compound; symmetry; case; theory; remark; result
o-hafnium dioxide; Pca2_1; Ti replacing Hf, charge -2, spin 1, about C1 symmetry, nucleus: Ti with 7 O at 2.15 to 2.40 Å, part of the defect and with the most spin; DD-PBE0 on HSE06 geometries; "transition-metal guests' couplings missed their lab check; much of the isotropic part may be the PAW potential's error; the electron may be partly the host's own; the orbital term is left out, and may be large"; ⁴⁷Ti Fermi contact term a_iso 40.5 MHz
tetragonal strontium titanium oxide; -; H–Mg complex (H_i–Mg_Ti), charge 0, spin 1/2, about C1 symmetry, nucleus: Ti with 6 O at 1.85 to 2.08 Å, 2.02 Å from the atom with the most spin; r2SCAN on HSE06 geometries; "this charge is never the stable one; some of the distortion may be the host's own; in a test radical the isotropic part was over 25% off the all-electron value"; "⁴⁷Ti Fermi contact term a_iso 4.83 MHz; dipolar hyperfine constant T for ⁴⁷Ti (A∥ = a_iso + 2T) -0.25 MHz"